Calculated properties

We ran hybrid DFT (HSE06) on electrons in CsDyS2 [R-3m, No. 166] and found that its S at carrier concentration 1e+18 cm⁻³ and T = 300 K is -509 uV/K, its S at carrier concentration 1e+19 cm⁻³ and T = 300 K is -313 uV/K, its S at carrier concentration 1e+20 cm⁻³ and T = 300 K is -135 uV/K and its S at carrier concentration 1e+21 cm⁻³ and T = 300 K is -35 uV/K.

When La4N2Te2S [C2/m, No. 12] is calculated with r2SCAN and r2SCAN+rVV10, the total (electronic + ionic) dielectric constant is 20.2.